Simulation summary

Q: What does r2SCAN give for LiY<sub>4</sub>Ru<sub>3</sub> (space group P4/mmm, #123)?
A: The states at the Fermi level per eV per atom of its element (Y 4d) is 0.35 and the states at the Fermi level per eV per atom of its element (Ru 4d) is 0.32.